First-principles data

Co3IrPd4 in P4mm | DFT (r2SCAN) | net moment: 1.1 μB/atom
Cs5K24 in I-43m, #217 | DFT (r2SCAN) | net moment: 0.0 μB/atom
NaMg26Se26I in F-43m | HSEsol | net moment: 0.0 μB/atom
BaB4 in I4/mmm, #139 | r²SCAN+rVV10 | net moment: 0.0 μB/atom
MgCoSc2SbI4 in P3m1, #156 | r²SCAN+rVV10 | net moment: 0.0 μB/atom
ReIrPt in Pnma, #62 | r²SCAN+rVV10 | net moment: 0.0 μB/atom
lithium hexafluorobismuthate (LiBiF6) in R-3, #148 | HSE06+D3 | net moment: 0.0 μB/atom
indium monosulfide (InS) in I4/mmm, #139 | DFT (r2SCAN) | net moment: 0.0 μB/atom
Be13Se15 in Cm | r²SCAN+rVV10 | net moment: 0.0 μB/atom
Be2Si2C3 in I-4m2, #119 | DFT (r2SCAN) | net moment: 0.0 μB/atom
Ru4Al3 in R-3, #148 | DFT (r2SCAN) | net moment: 0.0 μB/atom
Al2(TeO3)3 in P63/m, #176 | r²SCAN+rVV10 | net moment: 0.0 μB/atom
K2NiF4-type CaNdAlO4 in I4mm, #107 | hybrid DFT (HSE06) (remark: 4f moments left out) | net moment: 0.0 μB/atom
Ti2RuIr2Ge2 in I-42d, #122 | DFT (r2SCAN) | net moment: 0.0 μB/atom
CuNiO2 in I41/amd | r²SCAN+U | net moment: 0.0 μB/atom
Zr3Co4Al8 in Fm-3m, #225 | DFT (r2SCAN) (remark: the magnetic order is undecided) | net moment: 0.0 μB/atom